Simulation summary

crystal; system; method; remark; result
an O vacancy near the interface of GeO2 on Ge(111); 1.4 Å into the amorphous GeO2 from interface 1, at a site bonded to 2 Ge; r²SCAN; "one site in one model; one charge is only metastable; not converged with the cell's size; the same calculation in HSE06 missed its lab check"; "thermodynamic charge-state transition energy (+2/+1) from the top of the germanium valence band -0.46 eV; thermodynamic charge-state transition energy (+1/0) from the top of the germanium valence band -1.65 eV"
V_O + 2H defect close to the Al2O3/Ge(001) interface; a-Al2O3 region, 0.4 Å from interface 1 (top face of Ge(001) facing Al2O3); r²SCAN; "one site in one model; one charge is only metastable; the passivant doesn't stay bonded at the defect; includes a wider rearrangement of the stack; its rebonding leaves an atom further out short of a bond; the same calculation in HSE06 missed its lab check"; thermodynamic charge-state transition energy (+2/0) from the top of the germanium valence band -0.17 eV